Computed values

## Na$_3$Y$_2$PaSe$_6$ (No. 12)
r2SCAN+rVV10 results
principal EFG component V$_{zz}$ at the Y site: 0.51 ×10²¹ V/m²
(V$_{xx}$ − V$_{yy}$)/V$_{zz}$ at the Y site: 0.01

## Sr$_3$Pd (No. 63)
r2SCAN+rVV10 results
palladium 4d occupation number per atom: 9.7
Pd 4d-band center vs. E$_F$ (occupied states): -2.83 eV

## InCrVCl$_6$ (No. 149)
r2SCAN+U+rVV10 results
DOS-weighted average of E − E$_{VBM}$ over occupied V 3d states: -1.14 eV
chlorine 3p occupation number per atom: 5.5
DOS-weighted average of E − E$_{VBM}$ over occupied Cl 3p states: -3.98 eV

## Y$_2$Ga$_3$Al$_2$ (No. 63)
r2SCAN meta-GGA results
minimum Ga–Ga interatomic distance: 2.41 angstrom
minimum gallium–aluminum bond distance d$_{min}$: 2.53 angstrom
minimum yttrium–gallium bond distance d$_{min}$: 3.02 angstrom

## Sn3(PO4)F3 (R3)
r2SCAN meta-GGA results
conduction-band effective mass: 1.40 m_e

## Ta2FeCo3 (R-3m)
r2SCAN meta-GGA results
L* value: 81
CIELAB a*: 0.00
yellowness (b*): 1
chroma C*: 1

## BaTeSe (No. 5)
r2SCAN+rVV10 shifted to the HSE06 gap results
refractive index at 589 nm for light polarized along a: 3.63
refractive index n$_b$ at 589 nm: 2.39
refractive index at 589 nm normal to the ab plane: 2.33

## Ag$_2$Au$_3$ (No. 12)
r2SCAN meta-GGA results
volume-normalised absorption cross-section of a small spherical particle in water over 400–700 nm: 38 μm²/μm³
volume-normalised absorption cross-section of a small spherical particle in water over 700–1350 nm: 0.83 μm²/μm³

## LiYMo3O8 (P3m1)
r2SCAN+U results
B$_0$: 127 GPa

## Ti2Ta2Ir (I4/mmm)
r2SCAN meta-GGA results
real permittivity ε′ at 633 nm: -7.1
imaginary part of the dielectric function at 633 nm: 21

## MgZrNiPt (No. 216)
r2SCAN meta-GGA results
total magnetic moment per atom: 0.00 μ_B/atom

## Ca2TaNbN4 (P2/m)
r2SCAN meta-GGA results
average atomic basin volume of calcium from Bader analysis: 11.1 Å^3
average atomic basin volume of tantalum from Bader analysis: 10.7 Å^3
average atomic basin volume of niobium from Bader analysis: 11.1 Å^3
average atomic basin volume of nitrogen from Bader analysis: 13.1 Å^3

## MgTi$_2$Si$_4$O$_{12}$ (No. 1)
r2SCAN+U results
C$_{24}$: 16.6 GPa
C$_{25}$: -16.3 GPa
C$_{26}$: -6.1 GPa
C$_{34}$: 8.2 GPa
C$_{35}$: 0.1 GPa
C$_{36}$: -9.3 GPa

## GeSi$_{15}$ (No. 2)
r2SCAN meta-GGA results
splitting of the top two valence bands: 0.00 eV

## CsAgAcBr5 (C2/c)
r2SCAN+rVV10 results
V/N: 39.9 Å^3/atom

## Cu$_2$Cr$_2$O$_7$ (No. 43)
HSE06 hybrid DFT results
magnitude of the largest Cr magnetic moment within atomic spheres: 0.76 μB
magnitude of the largest Cu magnetic moment within atomic spheres: 0.72 μB
magnitude of the largest O magnetic moment within atomic spheres: 0.10 μB

## Ni3Pt5 (P4/mmm)
r2SCAN meta-GGA results
density of states at the Fermi level with spin-orbit coupling: 0.92 per eV per atom
E$_{coh}$ (SOC): 5.04 eV per atom

## C7H15F6N2O2P (P21)
r2SCAN+rVV10 results
splitting of the top two valence bands: 0.06 eV

## Pb$_3$FeF$_9$·H$_2$O (No. 2)
r2SCAN+U results
minimum oxygen–hydrogen bond distance d$_{min}$: 0.97 angstrom
minimum hydrogen–fluorine bond distance d$_{min}$: 1.71 angstrom
minimum iron–fluorine bond distance d$_{min}$: 1.90 angstrom
minimum lead–fluorine bond distance d$_{min}$: 2.42 angstrom

## C7H3N3O4 (Pbcn)
r2SCAN+rVV10 results
ΔE$_{hull}$: 638 meV atom⁻¹
cohesive energy E$_c$: 5.09 eV per atom
mass density: 1.81 g/cm^3

## Ba$_2$MgAg$_3$ (No. 69)
r2SCAN meta-GGA results
interband imaginary permittivity ε″ at 0.5 eV: 29
interband imaginary permittivity ε″ at 0.75 eV: 32
interband imaginary permittivity ε″ at 1 eV: 24
interband imaginary permittivity ε″ at 1.25 eV: 21
interband imaginary permittivity ε″ at 1.5 eV: 20
interband imaginary permittivity ε″ at 2 eV: 9.6

## Ba$_4$RhO$_2$ (No. 63)
r2SCAN+rVV10 results
mean Bader effective charge Q$_B$ of Ba: 1.16 e
mean Bader effective charge Q$_B$ of Rh: -1.73 e
mean Bader effective charge Q$_B$ of O: -1.46 e

## GaCrF6 (R-3)
r2SCAN+U results
ab-plane hole mass: 7.5 m_e
c-axis hole mass m$_h$,c: 5.4 m_e

## K$_3$SeF$_7$ (No. 127)
r2SCAN meta-GGA results
formation energy per atom: -2.46 eV per atom

## CoNi$_4$Rh$_4$ (No. 139)
r2SCAN meta-GGA results
B$_0$: 223 GPa

## C$_{10}$H$_{10}$Cl$_2$O$_3$ (No. 4)
r2SCAN+rVV10 results
density of states effective mass for electrons: 4.3 m_e
N$_C$ (300 K): 2.2e+20 cm⁻³
splitting between the lowest and second-lowest conduction bands: 0.07 eV
hole effective mass m$_p$*: 4.9 m_e
valence-band density-of-states effective mass: 5.9 m_e
300 K effective density of valence-band states N$_V$: 3.6e+20 cm⁻³

## Ba$_2$Mg$_3$Ag$_2$ (No. 12)
r2SCAN meta-GGA results
minimum magnesium–silver bond distance d$_{min}$: 2.89 angstrom
minimum barium–silver bond distance d$_{min}$: 3.36 angstrom

## ScMg$_3$Au$_2$ (No. 26)
r2SCAN meta-GGA results
L* value: 85
CIELAB a*: -1
yellowness (b*): 4
chroma C*: 4

## Ti$_3$PtC (No. 167)
r2SCAN meta-GGA results
titanium 3d density of states at the Fermi energy per eV per titanium atom: 0.41
platinum 5d density of states at the Fermi energy per eV per platinum atom: 0.099
carbon 2p density of states at the Fermi energy per eV per carbon atom: 0.046

## C$_{22}$H$_{14}$Cl$_2$F$_4$N$_6$O$_2$Zn (No. 5)
r2SCAN+rVV10 results
conduction-band effective mass: 6.90 m_e

## BiCu$_2$VO$_6$ (No. 2)
r2SCAN meta-GGA results
C$_{44}$: 52.3 GPa
C$_{55}$: 29.0 GPa
C$_{66}$: 30.3 GPa
C$_{14}$: -6.3 GPa
C$_{15}$: -3.4 GPa
C$_{16}$: -0.4 GPa

## L12 NbCo3 (Pm-3m)
r2SCAN meta-GGA results
total magnetic moment per atom: 0.45 μ_B/atom
experimental value: NbCo3 (C15, Fd-3m): saturation moment per atom = 0.128 μB